First-principles data

According to r2SCAN+rVV10, Sr4LaTe5 (space group I4/mmm) has a principal component of the electric field gradient at the lanthanum site of -1.48 ×10²¹ V/m², an electric field gradient asymmetry η at the lanthanum nucleus of 0.00, an absolute value of eQV_zz/h at the lanthanum nucleus of 7.35 MHz and a highest pure quadrupole resonance frequency of lanthanum of 1.57 MHz.
According to r2SCAN shifted to the HSE06 gap, intermetallic RbPb (space group I4₁/acd, tetragonal) has a long-wavelength refractive index of 3.47, an ion-clamped dielectric constant of 12.1, an index of refraction at 589 nm of 3.80, a long-wavelength refractive-index anisotropy of 0.041, a birefringence value (Δn) at λ = 589 nm of 0.226 and a direct absorption onset at α = 1 μm⁻¹ of 1.17 eV.
According to r2SCAN+U, ZnNi₂O₄ (zinc nickel oxide) (space group P1, triclinic) has a spin splitting between the valence band edges of 0.62 eV and a width of the fully spin-polarized energy window above the CBM of 0.53 eV.
According to r2SCAN+U+rVV10 shifted to the HSE06 gap, GeV₂I₆ (space group C2/m, monoclinic) has a calculated blueshift of the absorption onset from the bandgap of 0.15 eV, a direct absorption onset at α = 10 μm⁻¹ of 3.37 eV, a direct optical absorption coefficient α at λ = 589 nm of 0.00 per μm and an ideal solar cell efficiency for a 0.5 μm thick absorber with direct absorption only of 6.4 %.
At the r2SCAN shifted to the HSE06 gap level, RaSi(PO₄)₂ (space group C2/m, monoclinic) shows a direct absorption onset at α = 1 μm⁻¹ of 8.09 eV, a calculated blueshift of the absorption onset from the bandgap of 1.06 eV, a direct absorption onset at α = 10 μm⁻¹ of 8.94 eV, a direct optical absorption coefficient α at λ = 589 nm of 0.00 per μm and an ideal solar cell efficiency for a 0.5 μm thick absorber with direct absorption only of 0.0 %.
According to DFT (r2SCAN), intermetallic Hf₂Pt₉Zn (space group P4/mmm, tetragonal) has a spectral reflectance R(λ) at 450 nm of 60 %, a spectral reflectance R(λ) at 550 nm of 61 %, a spectral reflectance R(λ) at 633 nm of 60 % and a spectral reflectance R(λ) at 650 nm of 59 %.
According to DFT (r2SCAN), LuAl₃C₃ (lutetium aluminum carbide) (space group P6₃/mmc, hexagonal) has a bulk modulus B0 of 173 GPa.
At the r2SCAN+rVV10 level, MnPS4 (space group P-1) shows a principal component of the electric field gradient at the manganese site of -2.14 ×10²¹ V/m², an electric field gradient asymmetry η at the manganese nucleus of 0.94, an absolute value of eQV_zz/h at the manganese nucleus of 17.1 MHz, a highest pure quadrupole resonance frequency of manganese of 4.57 MHz, a principal component of the electric field gradient at the phosphorus site of -0.88 ×10²¹ V/m² and an electric field gradient asymmetry η at the phosphorus nucleus of 0.88.
According to DFT (r2SCAN), intermetallic Sc₅Zr₅Ga₆ (space group Amm2, orthorhombic) has a formation enthalpy of -0.58 eV atom⁻¹.
According to r2SCAN+U, TlBe₂VF₈ (thallium beryllium vanadium fluoride) (space group R3̄, rhombohedral) has a formation enthalpy of -3.16 eV atom⁻¹.
At the hybrid DFT (HSE06) level, Cs₃CeF₇ (cesium cerium fluoride) (space group Cm, monoclinic) shows a calculated VBM–CBM gap of 5.14 eV.
According to DFT (r2SCAN), intermetallic Cs₂Pb₃ (space group C2/c, monoclinic) has a me* (14° from [001]) of 0.31 m₀, a mn* at 14° to the bc-plane normal of 0.86 m₀ and an effective electron mass in the b direction of 2.6 m₀.
According to DFT (r2SCAN), NaCaYH₆ (sodium calcium yttrium hydride) (space group P6̄, hexagonal) has an energy above hull (E_hull) of 0.0 meV per atom, a cohesive energy (E_coh) of 2.99 eV atom⁻¹ and a calculated density of 2.58 g/cm³.
At the DFT (r2SCAN) level, intermetallic Mg₃Ni₂RhIn₃ (space group P6̄2m, hexagonal) shows a product of resistivity and electron mean free path along the least favourable axis of 15.8 ×10⁻¹⁶ Ω m².
According to r2SCAN+SOC, CsK₃In₂Cl₆ (cesium potassium indium chloride) (space group C2/m, monoclinic) has an energy separation of the spin-split valence bands of 0.00 meV, a k-linear spin-splitting coefficient of the valence band of 0.00 eV Å, a conduction-band spin splitting of 0.00 meV and a conduction-band spin-splitting constant α of 0.00 eV Å.
At the DFT (r2SCAN) level, In (space group Fddd) shows a product of resistivity and electron mean free path along the least favourable axis of 8.35 ×10⁻¹⁶ Ω m².